First-principles data

When rhombohedral As1 S1 Y2 [#166] is calculated with r2SCAN, the transport spin polarization (negative if minority spins dominate) is 0.00 %, the min. plasma freq. over all directions is 4.73 eV, the largest principal plasma frequency is 5.30 eV, the ρλ product is 17.5 10⁻¹⁶ Ω m², the best-axis ρλ product is 15.3 10⁻¹⁶ Ω m² and the (ρλ)_max (worst axis) is 18.9 10⁻¹⁶ Ω m². When Hf2Pt [I4/mmm] is calculated with r2SCAN, the transport spin polarization (negative if minority spins dominate) is 0.00 %, the min. plasma freq. over all directions is 5.22 eV, the largest principal plasma frequency is 5.37 eV, the ρλ product is 11.9 10⁻¹⁶ Ω m², the best-axis ρλ product is 11.7 10⁻¹⁶ Ω m² and the (ρλ)_max (worst axis) is 12.3 10⁻¹⁶ Ω m². We ran r2SCAN on monoclinic C5 Ta2 Ti4 [#12] and found that its transport spin polarization (negative if minority spins dominate) is 0.00 %, its min. plasma freq. over all directions is 3.22 eV, its largest principal plasma frequency is 4.27 eV, its ρλ product is 16.7 10⁻¹⁶ Ω m², its best-axis ρλ product is 12.6 10⁻¹⁶ Ω m² and its (ρλ)_max (worst axis) is 20.9 10⁻¹⁶ Ω m². When Ca3Au [Pnma] is calculated with r2SCAN, the transport spin polarization (negative if minority spins dominate) is 0.00 %, the min. plasma freq. over all directions is 2.70 eV, the largest principal plasma frequency is 3.11 eV, the ρλ product is 22.5 10⁻¹⁶ Ω m², the best-axis ρλ product is 19.4 10⁻¹⁶ Ω m² and the (ρλ)_max (worst axis) is 26.6 10⁻¹⁶ Ω m². We ran r2SCAN on tetragonal Al1 Au3 Cu4 [#123] and found that its transport spin polarization (negative if minority spins dominate) is 0.00 %, its min. plasma freq. over all directions is 7.18 eV, its largest principal plasma frequency is 8.03 eV, its ρλ product is 8.7 10⁻¹⁶ Ω m², its best-axis ρλ product is 8.2 10⁻¹⁶ Ω m² and its (ρλ)_max (worst axis) is 10.0 10⁻¹⁶ Ω m². When W3Mo [Fm-3m] is calculated with r2SCAN, the transport spin polarization (negative if minority spins dominate) is 0.00 %, the min. plasma freq. over all directions is 7.18 eV, the largest principal plasma frequency is 7.18 eV, the ρλ product is 8.9 10⁻¹⁶ Ω m², the best-axis ρλ product is 8.9 10⁻¹⁶ Ω m² and the (ρλ)_max (worst axis) is 8.9 10⁻¹⁶ Ω m². When Ir2InB2 [I4/mmm] is calculated with r2SCAN, the transport spin polarization (negative if minority spins dominate) is 0.00 %, the min. plasma freq. over all directions is 2.94 eV, the largest principal plasma frequency is 3.30 eV, the ρλ product is 20.4 10⁻¹⁶ Ω m², the best-axis ρλ product is 18.3 10⁻¹⁶ Ω m² and the (ρλ)_max (worst axis) is 26.4 10⁻¹⁶ Ω m². When tetragonal Pt1 Sn3 Sr1 [#107] is calculated with r2SCAN, the transport spin polarization (negative if minority spins dominate) is 0.00 %, the min. plasma freq. over all directions is 3.83 eV, the largest principal plasma frequency is 4.37 eV, the ρλ product is 21.7 10⁻¹⁶ Ω m², the best-axis ρλ product is 20.7 10⁻¹⁶ Ω m² and the (ρλ)_max (worst axis) is 23.9 10⁻¹⁶ Ω m². When orthorhombic B2 Rh2 Sr1 [#70] is calculated with r2SCAN, the transport spin polarization (negative if minority spins dominate) is 0.00 %, the min. plasma freq. over all directions is 1.69 eV, the largest principal plasma frequency is 2.70 eV, the ρλ product is 41.0 10⁻¹⁶ Ω m², the best-axis ρλ product is 31.5 10⁻¹⁶ Ω m² and the (ρλ)_max (worst axis) is 74.3 10⁻¹⁶ Ω m². When trigonal Au1 Rh1 Sn2 [#164] is calculated with r2SCAN, the transport spin polarization (negative if minority spins dominate) is 0.00 %, the min. plasma freq. over all directions is 5.01 eV, the largest principal plasma frequency is 7.69 eV, the ρλ product is 10.4 10⁻¹⁶ Ω m², the best-axis ρλ product is 8.4 10⁻¹⁶ Ω m² and the (ρλ)_max (worst axis) is 19.7 10⁻¹⁶ Ω m². When NaHf3S6 [P-3m1] is calculated with r2SCAN+rVV10, the transport spin polarization (negative if minority spins dominate) is 0.00 %, the √⟨v_F²⟩ is 4.52 10⁵ m/s, the min. plasma freq. over all directions is 0.22 eV, the ρλ product is 33.3 10⁻¹⁶ Ω m², the best-axis ρλ product is 22.2 10⁻¹⁶ Ω m² and the a-axis plasma energy ħω_p is 3.24 eV. When Cs2BiHgI6 [Fm-3m] is calculated with r2SCAN+rVV10, the transport spin polarization (negative if minority spins dominate) is 0.00 %, the √⟨v_F²⟩ is 7.04 10⁵ m/s, the min. plasma freq. over all directions is 2.47 eV, the ρλ product is 58.6 10⁻¹⁶ Ω m², the best-axis ρλ product is 58.6 10⁻¹⁶ Ω m² and the (ρλ)_max (worst axis) is 58.6 10⁻¹⁶ Ω m². When orthorhombic C1 N1 Y4 [#74] is calculated with r2SCAN, the transport spin polarization (negative if minority spins dominate) is 0.00 %, the min. plasma freq. over all directions is 2.54 eV, the largest principal plasma frequency is 2.64 eV, the ρλ product is 23.1 10⁻¹⁶ Ω m², the best-axis ρλ product is 21.3 10⁻¹⁶ Ω m² and the (ρλ)_max (worst axis) is 24.8 10⁻¹⁶ Ω m². When monoclinic As1 Ge2 Te6 [#15] is calculated with r2SCAN+rVV10, the transport spin polarization (negative if minority spins dominate) is 0.00 %, the √⟨v_F²⟩ is 4.09 10⁵ m/s, the min. plasma freq. over all directions is 2.22 eV, the ρλ product is 33.1 10⁻¹⁶ Ω m², the best-axis ρλ product is 25.9 10⁻¹⁶ Ω m² and the (ρλ)_max (worst axis) is 43.9 10⁻¹⁶ Ω m². When CrB-type NbB [Cmcm] is calculated with r2SCAN, the transport spin polarization (negative if minority spins dominate) is 0.00 %, the min. plasma freq. over all directions is 4.20 eV, the largest principal plasma frequency is 5.28 eV, the ρλ product is 14.4 10⁻¹⁶ Ω m², the best-axis ρλ product is 12.7 10⁻¹⁶ Ω m² and the (ρλ)_max (worst axis) is 19.1 10⁻¹⁶ Ω m². When orthorhombic Hf1 N1 Ti1 [#65] is calculated with r2SCAN, the transport spin polarization (negative if minority spins dominate) is 0.00 %, the min. plasma freq. over all directions is 2.86 eV, the largest principal plasma frequency is 5.05 eV, the ρλ product is 15.1 10⁻¹⁶ Ω m², the best-axis ρλ product is 8.3 10⁻¹⁶ Ω m² and the (ρλ)_max (worst axis) is 26.5 10⁻¹⁶ Ω m². When ε-Au3In is calculated with r2SCAN, the transport spin polarization (negative if minority spins dominate) is 0.00 %, the min. plasma freq. over all directions is 7.69 eV, the largest principal plasma frequency is 8.85 eV, the ρλ product is 9.8 10⁻¹⁶ Ω m², the best-axis ρλ product is 8.5 10⁻¹⁶ Ω m² and the (ρλ)_max (worst axis) is 10.7 10⁻¹⁶ Ω m². When orthorhombic Ag2 Te3 [#43] is calculated with r2SCAN+rVV10, the transport spin polarization (negative if minority spins dominate) is 0.00 %, the √⟨v_F²⟩ is 4.63 10⁵ m/s, the min. plasma freq. over all directions is 1.96 eV, the ρλ product is 31.9 10⁻¹⁶ Ω m², the best-axis ρλ product is 25.9 10⁻¹⁶ Ω m² and the (ρλ)_max (worst axis) is 55.4 10⁻¹⁶ Ω m². We ran r2SCAN+rVV10 on Mg6GaGe2 [Immm] and found that its transport spin polarization (negative if minority spins dominate) is 0.00 %, its √⟨v_F²⟩ is 6.02 10⁵ m/s, its min. plasma freq. over all directions is 3.14 eV, its ρλ product is 28.5 10⁻¹⁶ Ω m², its best-axis ρλ product is 24.7 10⁻¹⁶ Ω m² and its (ρλ)_max (worst axis) is 31.5 10⁻¹⁶ Ω m². When orthorhombic In1 S4 Sn2 [#65] is calculated with r2SCAN+rVV10, the transport spin polarization (negative if minority spins dominate) is 0.00 %, the √⟨v_F²⟩ is 7.31 10⁵ m/s, the min. plasma freq. over all directions is 3.63 eV, the ρλ product is 25.6 10⁻¹⁶ Ω m², the best-axis ρλ product is 21.5 10⁻¹⁶ Ω m² and the (ρλ)_max (worst axis) is 28.5 10⁻¹⁶ Ω m². We ran r2SCAN on hexagonal N1 Ti2 Zr1 [#194] and found that its transport spin polarization (negative if minority spins dominate) is 0.00 %, its min. plasma freq. over all directions is 2.17 eV, its largest principal plasma frequency is 3.90 eV, its ρλ product is 11.4 10⁻¹⁶ Ω m², its best-axis ρλ product is 9.2 10⁻¹⁶ Ω m² and its (ρλ)_max (worst axis) is 22.8 10⁻¹⁶ Ω m². When CuIn2Se4 [I-4] is calculated with r2SCAN+rVV10, the transport spin polarization (negative if minority spins dominate) is 0.00 %, the √⟨v_F²⟩ is 3.15 10⁵ m/s, the min. plasma freq. over all directions is 2.54 eV, the ρλ product is 24.6 10⁻¹⁶ Ω m², the best-axis ρλ product is 24.4 10⁻¹⁶ Ω m² and the (ρλ)_max (worst axis) is 25.1 10⁻¹⁶ Ω m². We ran r2SCAN on hexagonal Ge1 N2 Zr3 [#194] and found that its transport spin polarization (negative if minority spins dominate) is 0.00 %, its min. plasma freq. over all directions is 3.91 eV, its largest principal plasma frequency is 4.22 eV, its ρλ product is 16.8 10⁻¹⁶ Ω m², its best-axis ρλ product is 15.6 10⁻¹⁶ Ω m² and its (ρλ)_max (worst axis) is 19.7 10⁻¹⁶ Ω m². When tetragonal Mo2 N1 Zr1 [#129] is calculated with r2SCAN, the transport spin polarization (negative if minority spins dominate) is 0.00 %, the min. plasma freq. over all directions is 2.74 eV, the largest principal plasma frequency is 4.70 eV, the ρλ product is 14.7 10⁻¹⁶ Ω m², the best-axis ρλ product is 11.9 10⁻¹⁶ Ω m² and the (ρλ)_max (worst axis) is 27.3 10⁻¹⁶ Ω m².